Simulation summary

Within r2SCAN, polar o-phase ZrO2 (Pca21, No. 29) with Se at an anion-site fraction of 3.12% (fully relaxed Zr32O62Se2 supercell) (remark: not checked against measurements) is found to have a Hill bulk modulus of 190 GPa and a Hill shear modulus of 89 GPa.
A C atom (bonded to 3 H and C; one of 3 alike) of intact adsorbed tBuOH on adsorbate-free Cu(111) (surface coverage 1.14 nm⁻²) was studied in PBEsol ΔSCF on r2SCAN+rVV10 geometries (remark: its lab check passed, but had no case like this; the hole is probably overscreened in this small cell), where its core-level C 1s binding energy (from the Fermi level, calibrated to one measured line) equals 284.78 eV.